Computed values

DFT-HSE06 predicts that monoclinic K3GdF6 (P21/c, monoclinic) has a net moment of 0.70 μB per atom.
DFT (LDA) gives theta-Fe4Al13 a net moment of 0.00 μB per atom.
vdW-DF2 gives tetragonal gadolinium dicarbide (remark: in its own antiferromagnetic order) a net moment of 0.00 μB per atom.
DFT-PBE predicts that cubic cobalt diselenide (Pa-3, cubic) has a net moment of 0.29 μB per atom.
PBE0 gives A15 Nb3Sn (Pm-3n) a net moment of 0.00 μB per atom.
AM05 gives MgNi3C (Pm-3m) a net moment of 0.00 μB per atom.
AM05 predicts that B2 iron monoaluminide has a net moment of 0.34 μB per atom.
HSEsol gives cubic ScCo2 (Fd-3m, cubic) (remark: in its own antiferromagnetic order) a net moment of 0.00 μB per atom.
optB86b-vdW gives clinopyroxene CaFeSi2O6 a net moment of 0.40 μB per atom.
PBE+U predicts that MnGeAs2 (I-42d) (remark: in its own antiferromagnetic order) has a net moment of 0.00 μB per atom.
PBE0 predicts that B2 HfCo (Pm-3m, cubic) has a net moment of 0.48 μB per atom.
PBE+D3 gives monoclinic chromium difluoride (CrF2) (P21/c, monoclinic) (remark: D3 may have made this false; in its own antiferromagnetic order) a net moment of 0.00 μB per atom.
rev-vdW-DF2 gives copper aluminate spinel a net moment of 0.14 μB per atom.
DFT (LDA) gives NaCl-type uranium mononitride a net moment of 0.51 μB per atom.
DFT (LDA) gives monoclinic Gd(NO3)(OH)2 (P21, monoclinic) (remark: in its own antiferromagnetic order) a net moment of 0.00 μB per atom.
RPBE gives normal spinel ZFO (remark: in its own antiferromagnetic order) a net moment of 0.00 μB per atom.